Calculated properties

amorphous In-Ga-Zn oxide (In:Ga:Zn = 2:1:2), Zn atom (bonded to 3 O and 1 H; to 4 O without the defect; 1.75 Å from the defect) at an O vacancy holding one H (charge -1; as H on metal; the missing O was bonded to 2 Ga and 1 Zn; nearest metals Zn at 1.7 Å, Ga at 1.8 Å, Ga at 2.6 Å, Zn at 2.9 Å and In at 3.2 Å) | DFT (r2SCAN) (remark: not checked against measurements; a learned potential made the glass; it may ionize in a larger cell; metals trap two of the electrons, and in HSE06 such forms are almost never as stable as charge +1; includes a lasting rearrangement of the glass; without the cell's charged background, about 0.2 eV higher per unit of positive charge; with the core hole its sign may differ) | initial-state Zn 1s binding-energy shift (relative to its element's mean in the defect-free film) 0.71 eV | initial-state Zn 1s binding-energy shift (relative to the same atom without the defect) 0.38 eV
bare MgO(100) surface, reaction Mg* + 2 CH3COOH(g) → Mg vacancy holding 2 H + Mg(CH3COO)2(g) at a top Mg atom (originally bonded to 5 O), 1.41 nm² surface cell | r²SCAN+rVV10 (remark: this method missed its lab check on which materials etch) | overall reaction energy per atom removed 0.55 eV
Pca2_1 Hf$_{0.5}$Zr$_{0.5}$O$_{2}$ (001) slab in vacuum (6 cation layers), polar axis c, Hf and Zr in alternate planes, with 1 × (O replaced by N on the positive face and H⁺ added on the negative face) per 26 Å² cell | r²SCAN+rVV10 (remark: not checked against measurements; sensitive to the arrangement of H; the k-mesh can miss a band edge) | ionisation energy (polarization's positive face) 7.41 eV | ionisation energy (polarization's negative face) 5.88 eV | electron affinity (polarization's positive face) 3.84 eV | electron affinity (polarization's negative face) 2.31 eV | calculated band gap (counting any surface states) 3.57 eV
amorphous In-Zn oxide (In:Zn = 1:1), O atom (neighbours Zn at 1.94 Å (which has 4 O), In at 2.09 Å (5 O), In at 2.24 Å (6 O), Zn at 2.27 Å (4 O); 1.68 Å from the defect) at an O vacancy (charge +2; the missing O was bonded to 1 In and 3 Zn; nearest metals Zn at 1.9 Å, In at 2.1 Å, Zn at 2.2 Å, Zn at 3.1 Å and Zn at 3.2 Å) | LAK on r²SCAN geometries (remark: such values missed their lab check; a learned potential made the glass) | quadrupole coupling C_Q of ¹⁷O 2.80 MHz | field-gradient asymmetry η 0.30